DFT results

When (cyclopentadienyl)tris(dimethylamido)hafnium adsorbed on a full inhibitor layer of methanesulfonic acid (bound by MeSO3H + OH* → CH3SO3* + H2O; 3.4 per nm²), less one molecule per cell, on amorphous SiO2 with 4.1 OH per nm² (1.45 nm² cell) is calculated with optB88-vdW//r2SCAN+rVV10 (remark: not checked against measurements; one patch of a glass that a learned potential made; the slab has a lower form), the non-dissociative adsorption energy (negative if bound) is -1.05 eV.